Within rev-vdW-DF2, splitting of COOH* into CO* + OH* on the mixed aluminum/nickel-terminated NiAl(110) surface is found to have a d(C–O) at the transition state for the bond being cleaved of 1.51 Å, an imaginary frequency of the transition state (magnitude, rigid slab) of 92 1/cm, a net Bader charge of the adsorbate at the transition state of -0.79 e and a ΔZPE‡ (forward) of -0.07 eV.
the reaction CH3OH* → CH3* + OH* on Rh(111) precovered with 1.9 acac per nm² (1.57 nm² cell, acac: acetylacetonate) was studied in rev-vdW-DF2, where its d(C–O) at the transition state for the bond being cleaved equals 1.97 Å, its imaginary frequency of the transition state (magnitude, rigid slab) equals 573 1/cm, its net Bader charge of the adsorbate at the transition state equals -0.10 e and its ΔZPE‡ (forward) equals -0.12 eV.
the reaction CO* → C* + O* on Ni/Si-terminated NiSi(010) (axes b < a < c) was studied in rev-vdW-DF2, where its d(C–O) at the transition state for the bond being cleaved equals 2.09 Å, its imaginary frequency of the transition state (magnitude, rigid slab) equals 279 1/cm, its net Bader charge of the adsorbate at the transition state equals -2.48 e and its ΔZPE‡ (forward) equals -0.06 eV.
Within rev-vdW-DF2, splitting of CH₃OH* into CH₃* + OH* on the mixed aluminum/scandium-terminated Al₃Sc(111) surface is found to have a d(C–O) at the transition state for the bond being cleaved of 2.02 Å, an imaginary frequency of the transition state (magnitude, rigid slab) of 496 1/cm, a net Bader charge of the adsorbate at the transition state of -0.58 e and a ΔZPE‡ (forward) of -0.14 eV.